DFT results

| formula | case | method | remark | isotropic part of the ⁷⁷Se hyperfine interaction [MHz] | uniaxial hyperfine parameter (A∥ − A_iso)/2 of selenium-77 [MHz] |
|---|---|---|---|---|---|
| silicon | Ga_Si–Se_Si center, charge 0, spin 1/2, about C3v symmetry, nucleus: Se with 3 Si at 2.49 Å and 1 Ga at 2.63 Å, part of the defect, 2.49 Å from the atom with the most spin | DD-PBE0 on HSE06 geometries | probably depends on the cell's size; the isotropic part lacks core polarization | 1190 | 11.8 |